Task: estimate the LDA, by the generalised Bloch theorem result for Sc₆Mn₃Ni₇Ga₂ [C2/m, no. 12].
Answer: generalized Bloch theorem (GBT) stabilization energy of a spin spiral with respect to the lowest-energy collinear configuration 0.0 meV per magnetic atom

Q: What does LDA+U, by the generalised Bloch theorem give for MnFeF₅ [C2/c, no. 15]?
A: The generalized Bloch theorem (GBT) stabilization energy of a spin spiral with respect to the lowest-energy collinear configuration is 2.6 meV per magnetic atom and the spin-spiral period length 2π/q via the generalized Bloch theorem (GBT) is 12 Å.

Q: What does LDA+U, by the generalised Bloch theorem give for FeGaO₃ [C2/m, no. 12]?
A: The generalized Bloch theorem (GBT) stabilization energy of a spin spiral with respect to the lowest-energy collinear configuration is 11.4 meV per magnetic atom and the spin-spiral period length 2π/q via the generalized Bloch theorem (GBT) is 11 Å.

Task: estimate the LDA, by the generalised Bloch theorem result for orthorhombic MnNiGe [Pnma, no. 62].
Answer: generalized Bloch theorem (GBT) stabilization energy of a spin spiral with respect to the lowest-energy collinear configuration 0.0 meV per magnetic atom

Q: What does LDA+U, by the generalised Bloch theorem give for LiNiOF [Pmmn, no. 59]?
A: The generalized Bloch theorem (GBT) stabilization energy of a spin spiral with respect to the lowest-energy collinear configuration is 0.0 meV per magnetic atom.

Task: estimate the LDA+U, by the generalised Bloch theorem result for Sr₄Ru₂WO₁₂ [R3̄, no. 148].
Answer: generalized Bloch theorem (GBT) stabilization energy of a spin spiral with respect to the lowest-energy collinear configuration 2.3 meV per magnetic atom and spin-spiral period length 2π/q via the generalized Bloch theorem (GBT) 16 Å

Q: What does LDA, by the generalised Bloch theorem give for MnCo [Imma]?
A: The generalized Bloch theorem (GBT) stabilization energy of a spin spiral with respect to the lowest-energy collinear configuration is 8.6 meV per magnetic atom and the spin-spiral period length 2π/q via the generalized Bloch theorem (GBT) is 15 Å.

Q: What does LDA+U, by the generalised Bloch theorem give for Fe₂MoO₆ [Cc, no. 9]?
A: The generalized Bloch theorem (GBT) stabilization energy of a spin spiral with respect to the lowest-energy collinear configuration is 8.1 meV per magnetic atom and the spin-spiral period length 2π/q via the generalized Bloch theorem (GBT) is 14 Å.

Task: estimate the LDA+U, by the generalised Bloch theorem result for TiTaO4 [I41md].
Answer: generalized Bloch theorem (GBT) stabilization energy of a spin spiral with respect to the lowest-energy collinear configuration 0.2 meV per magnetic atom

Task: estimate the LDA+U, by the generalised Bloch theorem result for CuFeO(OH)₂F [P1, no. 1].
Answer: generalized Bloch theorem (GBT) stabilization energy of a spin spiral with respect to the lowest-energy collinear configuration 3.3 meV per magnetic atom and spin-spiral period length 2π/q via the generalized Bloch theorem (GBT) 11 Å

Task: estimate the LDA, by the generalised Bloch theorem result for Ti5FeSb6 [P-3m1].
Answer: generalized Bloch theorem (GBT) stabilization energy of a spin spiral with respect to the lowest-energy collinear configuration 0.0 meV per magnetic atom